{"formula": "Al2O3/GaN(0001)", "case": "O atom (bonded to 3 Al at 1.79 to 1.99 Å; 2.6 Å from the defect's centre; 1.6 Å into the amorphous Al2O3 from the interface at the N face (000-1) of GaN) at interstitial H (charge -1; 3.2 Å into the amorphous Al2O3 from the interface at the N face (000-1) of GaN) in a stack", "xc": "PBEsol ΔSCF on HSE06 geometries", "remark": "atoms' shifts narrowly missed their lab check; one small model of the interface; the glass has partly ordered; includes a wider rearrangement of the stack", "O 1s CLS vs. mean BE inside defect-free a-Al2O3 [eV]": -0.86, "initial-state O 1s CLS vs. the mean line of the defect-free a-Al2O3 interior [eV]": -0.48, "core-hole relaxation contribution to the O 1s chemical shift vs. the defect-free a-Al2O3 interior average [eV]": -0.38}